formula  space group  system  theory  DOS near E<sub>F</sub> (about ±0.2 eV) [states/eV per atom]
HfZrCoSi2  C2/m  (010) surface, 3.8 Å film  HSE06  0.573